Computed values

Formula; Space group; Functional; Remark; Electron effective mass [electron masses]
Sr2HfZrO6; I4/m; r2SCAN; -; 0.67
MgPb3SnTe5; R3m; SG4; doubtful; 0.17
ordered Mg0.5Cd0.25Zn0.25O; P-42m; MGGAC; -; 0.28
ordered Mg0.5Zn0.5S0.25Te0.75; Pm; WC; -; 0.12
BaMgO2; P4/nmm; r2SCAN+rVV10; -; 0.51
BeCa2O3; Imm2; PBEsol; -; 0.96
ordered Mg0.5Zn0.5SiAs2; I-4; LDA; -; 0.10
GeNa2SeTe; P2_1/m; r2SCAN; -; 0.28
Bi2S2BrI; Pmm2; rev-vdW-DF2; -; 0.19
SrCdO2; R-3m; LDA; -; 0.27
Au2K2Te4Th; C2/m; PBEsol; doubtful; 0.39
AcNaPb2Se4; I4/mmm; r2SCAN; -; 0.17
K2SeSO8; P1; BEEF-vdW; -; 2.73
CaMgGe; F-43m; HLE17; -; 0.49
ordered In0.5Ga0.375Al0.125P; P-4m2; AK13; -; 0.21
Na2AlGaTe4; I-42m; PBEsol; -; 0.24
Sr3NF3; P21/m; PBEsol+D3; -; 0.44
Hg2MgPbS4; I-42m; TASK; -; 0.36
Al5As5InSb; Cm; r2SCAN; doubtful; 0.20
RbLiTl2BrCl3; Pm; r2SCAN; -; 0.84
ordered Mg0.5Cd0.5Ga2O4; F-43m; r2SCAN; -; 0.27
ordered Mg0.25Hg0.5Zn0.25S; P3m1; MS-PBEl; -; 0.11
ordered Cd0.4Mg0.6S0.2Te0.8; R3m; PBEsol; -; 0.18
Ge2HfO8Si; P2/m; HLE16; -; 0.47